Crystal; Space group; Case; Theory; Remark; Result
Ta substituting for Hf in amorphous Hf41Si11N48; -; site average; r2SCAN; "not checked against measurements; a learned potential made the glass"; substitutional formation energy referenced to bulk Ta and bulk Hf 1.47 eV
initially bare Mo(110), then modified (added N: 14.3 per nm²); -; recoil ejection of N from the surface, kick along the outward normal to the N atom, which has 2 N-Mo bonds to the surface and is outermost, 0.84 nm² cell at 0 K, one trajectory after a recoil of 8.372 eV; r²SCAN molecular dynamics; -; change in potential energy ΔU at t = 68.85 fs 6.90 eV
gaseous In(NH2)(NHtBu)2; -; name: amidobis(tert-butylamido)indium; binary-encounter-Bethe (BEB) theory on G0W0 levels//ωB97X-D3(BJ); not checked against measurements; position of the maximum in the electron ionisation cross-section 74 eV
fluorinated anatase TiO2(001), with 4.7 terminal F per nm²; -; recoil ejection of O from the surface, kick along the outward normal to the O atom, which has 3 O-Ti bonds to the surface and lies 1.90 Å below the highest atom, 1.28 nm² cell at 0 K, one trajectory after a recoil of 13.44 eV; r²SCAN molecular dynamics; -; "O rise (t = 4.3 fs) 0.54 Å; O rise (t = 8.93 fs) 1.07 Å; O rise (t = 13.35 fs) 1.52 Å; O rise (t = 19.82 fs) 2.04 Å; O rise (t = 27.53 fs) 2.56 Å; O rise (t = 36.82 fs) 3.05 Å"
germanium-I; -; interstitial Cr atom, at the measured lattice, charge +1, spin 5/2, about Td symmetry, nucleus: Ge with 4 Ge at 2.45 Å, 4.71 Å from the atom with the most spin, mean of 12 alike; PBEsol on HSE06 geometries; the isotropic part lacks core polarization; "isotropic hyperfine coupling A_iso of the ⁷³Ge nucleus -1.97 MHz; ⁷³Ge dipolar hyperfine constant T (A∥ = a_iso + 2T) -0.06 MHz"
the reaction Ir(CH2CHCH2)3* → Ir(CH2CHCH2)2(CH2CHCH)* + H* on Ir(211) precovered with 2.2 CH2CHCH2 per nm²; -; 1.82 nm² cell; harmonic transition-state theory on RPBE//rev-vdW-DF2; may be too fast, as any rise to the separated fragments isn't counted; log10(reaction probability per collision from the gas) at 300 °C, site blocking by the layer ignored -17.7
Nb(110) + 4.3 F/nm² (adsorbed on the bare surface); -; in-plane supercell area: 0.92 nm2; r²SCAN+rVV10; -; "pre-modification mean Bader charge of surface Nb that becomes bonded to 1 added F -0.10 e; mean Bader charge of surface Nb bonded to 1 added F, after modification 0.16 e; average backbond length to Nb before the modification for surface Nb bound to 1 of the added F (intact backbonds only) 2.827 Å; d_bb(Nb–Nb), mean over intact back bonds, after modification, surface Nb bonded to 1 added F 2.839 Å"
cubic aluminium arsenide; F-43m; sheared along [1-10] on (110), cell otherwise free to relax; r2SCAN; -; "τ_true(γ = 42%) 8.29 GPa; τ_true(γ = 45.5%) 8.52 GPa; τ_true(γ = 49%) 8.68 GPa; τ_true(γ = 52.5%) 8.41 GPa"
(111)-oriented BaF2 surface; -; reaction BaCl* + F* → Ba vacancy + BaFCl(g) at a top Ba atom (originally bonded to 7 F), in-plane supercell area: 1.48 nm2; r²SCAN+rVV10; not checked against measurements; E_des of the etch product 5.99 eV
Si vacancy near the SiO2/4H-SiC(11-20) interface; -; 0.7 Å into the 4H-SiC from interface 1, at a site bonded to 3 C + 1 O, Fermi level at the VBM of 4H-SiC, against Si; HSE06; "one site in one model; not converged with the cell's size; not checked against measurements"; formation energy of the defect with charge q = -4 19.03 eV
second transition state in the aqueous cleavage of the Si-N bond of Si(NH2)2-NH in the ring Si(NH2)2NH(SiH2NH)3 (a cluster model of silicon nitride) by HF2⁻; -; "3 further explicit waters, etchant at 1 mol/L, associative path; at this point: 2 H transfers"; B3LYP-D4/C-PCM; -; "Si–N distance to the leaving group 1.874 Å; magnitude of the imaginary vibrational frequency 891 cm⁻¹"
monoclinic HfO2(010) between TiN(001) electrodes with 7.5 more O per nm²; -; "Hf atom (bonded to 7 O at 2.05 to 2.40 Å and 1 F at 2.69 Å; bonded to the added F; 3.2 Å into the monoclinic HfO2(010) from the electrode's outer plane) at interstitial F (0.6 Å outside the electrode's outer plane) in a stack"; r²SCAN ΔSCF; "atoms' shifts narrowly missed their lab check; one small model of the interface; includes a wider rearrangement of the stack; atoms move off their sites; the oxide's binding energies are probably too high"; Hf 4f binding energy relative to gas-phase HfF4 (solid referenced to the Fermi level, gas to the vacuum level) -8.83 eV
h-boron nitride; -; complex formed by a Be substitutional on B and a N-site vacancy, at the measured lattice, charge -1, spin 1/2, about C2v symmetry, nucleus: B with 2 N at 1.47 to 1.52 Å, with the most spin, mean of 2 alike; PBEsol on HSE06 geometries; -; "isotropic ¹¹B hyperfine coupling constant 10.5 MHz; ¹¹B anisotropic hyperfine constant b (A∥ = a + 2b) 16.0 MHz; e²qQ/h for ¹¹B 1.75 MHz; atomic spin population (Voronoi partitioning) 0.269 electrons"
amorphous In-Ga-Zn oxide (In:Ga:Zn = 10:1:1); -; "O atom (bonded to 3 In and 1 Ga; 2.90 Å from the defect) at an O vacancy holding two H (charge 0; as two H on metals; the missing O was bonded to 2 Ga and 1 Zn; nearest metals Ga at 1.6 Å, Ga at 2.1 Å, Zn at 2.1 Å, Ga at 3.2 Å and In at 3.5 Å)"; LAK on r²SCAN geometries; "such values missed their lab check; a learned potential made the glass; includes a lasting rearrangement of the glass"; ¹⁷O quadrupolar coupling constant C_Q -1.91 MHz
monoclinic zirconium(IV) oxide; P21/c; complex formed by a Si substitutional on Zr and an O interstitial, charge -2, at a 3-fold site of O, C1 symmetry, local vibrational mode: the highest of 3, mainly a stretch of O-Si; RPBE at r²SCAN's lattice; its lab check passed, but had no case like this; harmonic frequency calculated in the 72-atom host supercell with one k-point 968 cm⁻¹
Si self-diffusion along the Σ3 (111)[1-10] symmetric tilt grain boundary in diamond-cubic Si; -; charge 0; HSE06; not checked against measurements; "E_m(V_Si) along [1-10] 0.40 eV; E_m(V_Si) along [11-2] 0.40 eV"
rutile tin(IV) oxide; P42/mnm; complex formed by a Ta substitutional on Sn and a Sn-site vacancy, charge -2, spin 1/2, about C1 symmetry, nucleus: Sn with 6 O at 1.93 to 2.12 Å, 2.1 Å from the atom with the most spin; HSE06; the isotropic part lacks core polarization; "Fermi contact term of the ¹¹⁹Sn hyperfine interaction 153 MHz; axial component b of the tin-119 hyperfine tensor (A∥ = A_iso + 2b) 6.16 MHz"
reaction 2 WOF4(g) + 3/2 SiH4(g) → W(s) + WO2F2(g) + 3/2 SiF4(g) + 3 H2(g); -; -; ωB97M-V with measured sublimation enthalpies; this method missed its lab check; reaction enthalpy at 298 K -5.50 eV
amorphous InGaZnO4 with a low mass density of 5.24 g cm⁻³; -; "O atom (neighbours Ga at 1.88 Å (which has 4 O), In at 2.10 Å (6 O), Zn at 2.22 Å (5 O), In at 2.36 Å (5 O); 2.82 Å from the defect) at an O vacancy (charge +2; the missing O was bonded to 1 In, 1 Ga and 2 Zn; nearest metals In at 2.3 Å, Zn at 2.4 Å, Zn at 2.5 Å, Ga at 2.8 Å and Zn at 3.4 Å), broadened by 1 eV, energy scale aligned to the experimental peak of ZnO"; r²SCAN with a full core hole; "not checked against measurements; a learned potential made the glass"; "X-ray absorption cross-section σ at O K-edge peak 1 of 3 1.00 Mb; O K-edge XAS peak cross-section (peak 2 of 3) 0.74 Mb; maximum cross-section of the 3rd of 3 peaks in the O K-edge absorption spectrum 0.42 Mb"
ordered Hf0.5Zr0.5O2; Pc; complex formed by a La substitutional on Zr and a Sr substitutional on Hf, polar orthorhombic phase, Hf and Zr in alternate (001) planes, charge 0, spin 1/2, about C1 symmetry, nucleus: O with 1 Zr at 2.03 Å, 1 Hf at 2.07 Å, 1 O at 2.26 Å and 1 La at 2.59 Å, 2.26 Å from the atom with the most spin; HSE06; the defect's images may have set the spin's place; "¹⁷O hyperfine coupling (A_xx + A_yy + A_zz)/3 -49.0 MHz; ¹⁷O dipolar hyperfine coupling T (A∥ = a_iso + 2T) -69.2 MHz; nuclear quadrupole coupling constant of ¹⁷O -7.25 MHz; EFG asymmetry parameter η 0.44; atomic spin population (Voronoi partitioning) 0.431 electrons; s-projected spin magnetization within the atom's PAW sphere 0.009 electrons"
cubic ordered Ga0.875Al0.125As; F-43m; interstitial B atom, ordered alloy; DD-RSH-CAM; "a lower state may be missing; a charge may not be stable; the guest may have taken a host atom's site; this method missed its lab check"; highest stable charge q 3 e
zinc-doped γ-InSe, R3m, with Zn substituting for 3.12% of the In atoms (5.3×10²⁰ /cm³); -; layered bulk, q = 0 dopants in a periodic supercell, site adjacent to 3 Se and 1 In on the −z side of its layer, cell fixed at the host r2SCAN+rVV10 lattice, dopant site 3m, spin-orbit coupling not included; TASK on r²SCAN+rVV10 geometries; "not checked against measurements; another form is close in energy, and other methods may prefer it"; distance of E_F below the VB edge (undoped host, equal number of holes, jellium countercharge) 0.324 eV
orthorhombic La3Rh4Ge4; Immm; r2SCAN-optimized geometry with lattice parameters a < b < c; LAK; -; "ρ₀λ product along a (constant mean free path approximation) 17.3 ×10⁻¹⁶ Ω m²; ρλ along the b axis at constant λ 20.1 ×10⁻¹⁶ Ω m²; ρλ along the c axis at constant λ 50.1 ×10⁻¹⁶ Ω m²; ρ×λ figure of merit (constant mean free path, from the isotropic average of the conductivity tensor) 23.5 ×10⁻¹⁶ Ω m²"
unsupported (0001) nanosheet of 6 cation layers taken from the wurtzite polymorph of ZnO (P6_3mc); -; 2×2 surface unit cell (36 Å²) with 3 each of OH⁻ and H⁺ adsorbed on the positive and negative sides, respectively; r²SCAN+rVV10; "not checked against measurements; unsure, as the film's gap is nearly or fully closed in r2SCAN+rVV10; includes the effect of the field from its faces' net charge; the bare film is only metastable"; H2O adsorption energy per pair of charges placed on the faces, relative to the clean slab (negative if exothermic) -1.637 eV
Si diffusion along the Al(111)/Ti-terminated TiN(111) coincidence interface; -; coincidence-site match of 13:12 surface cells, θ = 16.1°, TiN strain -1.7%, -1.7%; RPBE; "the same calculation in r2SCAN missed its lab check; an idealized interface"; "E_m(Si_Al–V_Al) along [-101] 0.81 eV; E_m(Si_Al–V_Al) along [1-21] 0.81 eV"
HF2⁻-mediated Si–Ge bond scission in the SiGe model cluster SiH2(GeH3)-GeH3 in water; -; microsolvated by 6 extra waters, 1 mol/L etchant, associative route; r²SCAN-D4/SMD//B3LYP-D4; "this method missed its lab check; rough, as its top isn't a saddle; ωB97M-V's barriers for Ge and SiGe are far above those from measured etch rates"; "Gibbs free energy of activation ΔG‡ at 25 °C for the greatest climb from the reactants or any previously reached minimum 90.2 kJ/mol; log10 of the pseudo-first-order Eyring rate constant per bond in s⁻¹ at 25 °C and 1 mol/L etchant -3.0"
reaction Ni(EtCp)2* → Ni(EtCp)* + (EtCp)* on Al/Ni-terminated NiAl(110) precovered with 1.8 CH3CH(CH2)CH3 per nm²; -; periodic surface cell of 1.64 square nanometres; RPBE//rev-vdW-DF2; "DFT didn't follow the whole path; it binds differently on the clean surface; the clean surface's value is doubtful"; change in transition-state energy from the clean surface, with both energies relative to the gas 0.30 eV
CF2CCHC(CF2)O* → CFCCHC(CF2)O* + F* on Al/Cu-terminated θ-CuAl2(101); -; -; harmonic transition-state theory on optB88-vdW//rev-vdW-DF2; "the same calculation in rev-vdW-DF2 missed its lab check on barriers; the surface itself rearranges"; 300 °C reverse rate constant per site at unit coverages, log10(k/s⁻¹) -5.7
amorphous ternary oxide containing gallium and zinc in a mole ratio of 2 to 1; -; "O atom (bonded to 1 Ga and 2 Zn; to 1 Ga and 3 Zn without the defect; 3.13 Å from the defect) at an O vacancy holding two H (charge 0; as two H on metals; the missing O was bonded to 2 Ga and 2 Zn; nearest metals Ga at 2.2 Å, Ga at 2.4 Å, Zn at 2.5 Å, Zn at 2.6 Å and Ga at 3.6 Å)"; r2SCAN; "such values missed their lab check; a learned potential made the glass"; "¹⁷O quadrupolar coupling constant C_Q 4.22 MHz; EFG asymmetry parameter η 0.64"
V_O with added F near the a-HfO2/a-SiO2 interface (model 2); -; at a depth of 1.0 Å in amorphous HfO2 from interface 1; r2SCAN; "one site in one model; not checked against measurements"; binding energy of F relative to interstitial F at 6.0 Å into the amorphous HfO2, positive for bound, E_F at the a-HfO2 CBM -0.61 eV
zinc-blende GaP; F-43m; Si on P's site, charge 0, spin 1/2, about Cs symmetry, nucleus: Ga with 1 Si at 2.36 Å and 3 P at 2.36 to 2.38 Å, 2.36 Å from the atom with the most spin; HSE06; "probably depends on the cell's size; sensitive to the k-mesh; rough, as it's sensitive to the k-mesh; the isotropic part lacks core polarization"; "isotropic hyperfine parameter a(⁶⁹Ga) -39.2 MHz; axial hyperfine coupling constant b of ⁶⁹Ga (with A∥ = a + 2b) -0.72 MHz"
trigonal tantalum heminitride; P-31m; Mg impurity, Δμ_i ≤ 0 and vacancy E_f ≥ 0 as the only bounds on the rich limits, no limits from other compounds; r2SCAN; this method missed its lab check; "equilibrium activation energy for diffusion by the Ta vacancy mechanism, relative to its most stable site (Ta-rich limit) 6.36 eV; equilibrium activation energy for diffusion by the Ta vacancy mechanism, relative to its most stable site (N-rich limit) 4.81 eV"